According to r2SCAN meta-GGA, tetragonal Rb2SrPa2O7 (I4/mmm) has a r2SCAN-calculated gap in the absence of spin-orbit effects of 3.56 eV.
According to r2SCAN meta-GGA, rhombohedral Hf3MoAl8 (R3m) has a theoretical Eg (with SOC) of 0.00 eV.